| Compound | Space group | System | Functional | Remark | Result |
|---|---|---|---|---|---|
| hexagonal WB$_2$ | P6/mmm | fixed MgB$_2$ cell | BLYP | - | density of states N(E) averaged over approximately E$_F$ ± 0.2 eV 0.576 states/eV per atom |
| BaRu2SnO6 | P4/mmm | at 8 GPa | DFT-LDA | doubtful: the k-mesh, or the interpolation on it, may be too coarse | density of states N(E) averaged over approximately E$_F$ ± 0.2 eV 0.719 states/eV per atom |
| SnHfSe$_2$Te$_2$ | - | sheet, biaxial strain ε$_∥$ = -3% | RPBE | - | density of states N(E) averaged over approximately E$_F$ ± 0.2 eV 0.248 states/eV per atom |
| tetragonal MnHfSr$_2$O$_6$ | P4/mmm | uniaxial strain ∥ [001]: -3% | PBE+U | not the ground state; doubtful | density of states N(E) averaged over approximately E$_F$ ± 0.2 eV 0.249 states/eV per atom; electron spin polarization in an energy window around E$_F$ 25.53 % |
| Ni6SbTe2 | I4mm | +2% biaxial strain in the (110) plane | DFT-LDA | - | density of states N(E) averaged over approximately E$_F$ ± 0.2 eV 0.683 states/eV per atom; total energy per atom referenced to zero strain 6.032 meV/atom; average in-plane stress (σ$_{xx}$ + σ$_{yy}$)/2 (tensile > 0) 3.467 GPa |
| WNbS2Se2 | - | sheet | DFT (PBE) | - | density of states N(E) averaged over approximately E$_F$ ± 0.2 eV 0.589 states/eV per atom |
| monoclinic Ni$_3$Pd$_2$Co | C2 | uniaxial strain ∥ [001]: -1% | DFT (PBEsol) | - | density of states N(E) averaged over approximately E$_F$ ± 0.2 eV 1.406 states/eV per atom; electron spin polarization in an energy window around E$_F$ -77.90 %; largest local magnetic moment (spin contribution) 1.916 μB; total energy per atom referenced to zero strain 0.693 meV/atom; longitudinal stress in uniaxial tension (+) or compression (−) -1.784 GPa |
| hexagonal GaFe$_6$As | P-6m2 | non-spin-polarized | SCAN | - | density of states N(E) averaged over approximately E$_F$ ± 0.2 eV 2.363 states/eV per atom |
| Mn2ZnAl | P4/mmm | +1.6% uniaxial strain along [001] | DFT (PBE) | - | density of states N(E) averaged over approximately E$_F$ ± 0.2 eV 0.684 states/eV per atom; avg. Fermi velocity v$_F$ 3.782 10⁵ m/s; electron spin polarization in an energy window around E$_F$ -45.55 %; largest local magnetic moment (spin contribution) 2.557 μB |
| orthorhombic AuIn$_2$Ag | Cmmm | - | revPBE | - | density of states N(E) averaged over approximately E$_F$ ± 0.2 eV 0.282 states/eV per atom; avg. Fermi velocity v$_F$ 10.50 10⁵ m/s |
| rock-salt ScN | Fm-3m | uniaxial strain ∥ [110]: +1.2% | DFT-LDA | - | density of states N(E) averaged over approximately E$_F$ ± 0.2 eV 0.036 states/eV per atom; total energy per atom referenced to zero strain 1.898 meV/atom; longitudinal stress in uniaxial tension (+) or compression (−) 4.869 GPa |
| In3GaP4 | Pmmm | - | PBE+D3(BJ) | - | density of states N(E) averaged over approximately E$_F$ ± 0.2 eV 0.358 states/eV per atom |
| LaAuAl | P63/mmc | - | r2SCAN meta-GGA | - | density of states N(E) averaged over approximately E$_F$ ± 0.2 eV 0.916 states/eV per atom |
| hexagonal RuBr$_3$ | P6$_3$/mcm | -1.2% (0001) biaxial strain | r2SCAN+D3(BJ) | - | density of states N(E) averaged over approximately E$_F$ ± 0.2 eV 0.693 states/eV per atom; total energy per atom referenced to zero strain 1.168 meV/atom; average in-plane stress (σ$_{xx}$ + σ$_{yy}$)/2 (tensile > 0) -0.467 GPa |
| hexagonal MoAsI | P-6m2 | - | rev-vdW-DF2 | - | density of states N(E) averaged over approximately E$_F$ ± 0.2 eV 0.964 states/eV per atom |
| cubic CdAuLu$_6$ | Pm-3 | 2 GPa | DFT (PBEsol) | - | density of states N(E) averaged over approximately E$_F$ ± 0.2 eV 1.246 states/eV per atom |
| tetragonal Zn$_2$HgPSb | P4mm | - | DFT (PBE) | doubtful | density of states N(E) averaged over approximately E$_F$ ± 0.2 eV 0.342 states/eV per atom |
| hexagonal CuTaS$_2$ | P6$_3$mc | +3% (0001) biaxial strain | DFT (PBE) | doubtful | density of states N(E) averaged over approximately E$_F$ ± 0.2 eV 0.039 states/eV per atom |
| orthorhombic AlCuTi$_2$ | Cmmm | - | rev-vdW-DF2 | - | density of states N(E) averaged over approximately E$_F$ ± 0.2 eV 1.065 states/eV per atom; avg. Fermi velocity v$_F$ 2.961 10⁵ m/s |
| hexagonal NbMoN$_2$ | P-6m2 | uniaxial strain ∥ [0001]: -1.6% | revPBE | - | density of states N(E) averaged over approximately E$_F$ ± 0.2 eV 0.450 states/eV per atom; avg. Fermi velocity v$_F$ 4.028 10⁵ m/s |
| Fe3Pb | Fm-3m | - | RPBE | - | density of states N(E) averaged over approximately E$_F$ ± 0.2 eV 0.878 states/eV per atom; avg. Fermi velocity v$_F$ 3.230 10⁵ m/s; electron spin polarization in an energy window around E$_F$ -50.37 %; largest local magnetic moment (spin contribution) 2.689 μB |
| trigonal AlBP$_2$ | P-3m1 | - | r2SCAN meta-GGA | - | density of states N(E) averaged over approximately E$_F$ ± 0.2 eV 0.270 states/eV per atom |
| trigonal MoGeC$_2$ | P3m1 | uniaxial strain ∥ [0001]: +3% | DFT (PBEsol) | - | density of states N(E) averaged over approximately E$_F$ ± 0.2 eV 0.432 states/eV per atom; total energy per atom referenced to zero strain 11.41 meV/atom; longitudinal stress in uniaxial tension (+) or compression (−) 9.964 GPa |
| hexagonal ordered Si$_{0.5}$Sn$_{0.5}$ | P6$_3$/mmc | - | DFT (PBEsol) | - | density of states N(E) averaged over approximately E$_F$ ± 0.2 eV 0.522 states/eV per atom; avg. Fermi velocity v$_F$ 10.55 10⁵ m/s; energy relative to the Cm phase 176.2 meV/atom |
| Si5C4Sn | R3m | - | DFT (PBEsol) | - | density of states N(E) averaged over approximately E$_F$ ± 0.2 eV 0.226 states/eV per atom |
| Co2IrPd2Si5 | P4mm | - | DFT-LDA | - | density of states N(E) averaged over approximately E$_F$ ± 0.2 eV 0.547 states/eV per atom |
| HfTe$_2$ | - | sheet | DFT-LDA | doubtful | density of states N(E) averaged over approximately E$_F$ ± 0.2 eV 0.300 states/eV per atom |
| rhombohedral TaHfC$_2$ | R-3m | - | DFT (PBEsol) | - | density of states N(E) averaged over approximately E$_F$ ± 0.2 eV 0.285 states/eV per atom; avg. Fermi velocity v$_F$ 7.296 10⁵ m/s |
| trigonal SnSiNSb | P3m1 | 2 GPa | rev-vdW-DF2 | - | density of states N(E) averaged over approximately E$_F$ ± 0.2 eV 0.155 states/eV per atom; avg. Fermi velocity v$_F$ 4.763 10⁵ m/s |
| corundum-type Ti2O3 | R-3c | +2% biaxial strain in the (0001) plane | GFN1-xTB (tight binding) | - | density of states N(E) averaged over approximately E$_F$ ± 0.2 eV 1.833 states/eV per atom; total energy per atom referenced to zero strain 6.378 meV/atom; average in-plane stress (σ$_{xx}$ + σ$_{yy}$)/2 (tensile > 0) 5.104 GPa |
| orthorhombic VNCl | Cmmm | 6 GPa | optB86b-vdW | - | density of states N(E) averaged over approximately E$_F$ ± 0.2 eV 0.396 states/eV per atom; electron spin polarization in an energy window around E$_F$ 50.56 %; largest local magnetic moment (spin contribution) 0.824 μB |
| trigonal ordered Sn$_{0.25}$Si$_{0.625}$Ge$_{0.125}$ | P3m1 | uniaxial strain ∥ [11-20]: -0.5% | revTPSS | - | density of states N(E) averaged over approximately E$_F$ ± 0.2 eV 0.070 states/eV per atom |